DFT results

Crystal & Space group & Case & Method & Result \\
\hline
FeIrCl6 & P-31c, #163 & - & r2SCAN+U+rVV10 & mass density 4.28 g/cm³; E_hull (compound itself excluded from the hull) -5 meV per atom \\
Tl2Mg3Te4 & Ibam, #72 & - & r2SCAN+rVV10 & ΔEf -0.75 eV per atom \\
CsBaCoFeO4 & C2/m, #12 & - & r²SCAN & maximum local magnetic moment 3.46 Bohr magnetons; saturation magnetization 0.00 T; energy advantage of parallel spin alignment over the best alternative arrangement -157.3 meV per magnetic atom \\
Gd3BrCl5 & P-3m1, #164 & - & r2SCAN+rVV10 & maximum local magnetic moment 7.30 Bohr magnetons; saturation magnetization 1.17 T \\
half-Heusler ZrPdPb & F-43m, #216 & - & r²SCAN & mass density 10.07 g/cm³; E_hull (compound itself excluded from the hull) -106 meV per atom; cohesive energy Ec 4.84 eV per atom \\
Rb2PtI2Br4 & I4/mmm, #139 & gap: HSE06, wavelength: 589, thickness: 500 & r2SCAN+rVV10 with independent particles and HSE06's gap, at 589 nm & refractive index at a wavelength of 589 nm 2.68; refractive-index anisotropy at 589 nm 0.520 \\
RbScSe2 & R-3m & - & HSE & calculated Eg^dir 3.12 eV \\
Ag2CoI4 & I-42m, #121 & - & r2SCAN+U+rVV10 & calculated Eg^dir 2.09 eV \\